DFT results

Zn3CuCdMgO6 (P3, No. 143) was studied in AM05 (remark: doubtful: it includes the strain energy of another functional's geometry), where its energy relative to the composition-weighted average of MgCd2Zn3O6 and MgCu2Zn3O6 in their P31m forms equals 16.89 meV atom⁻¹.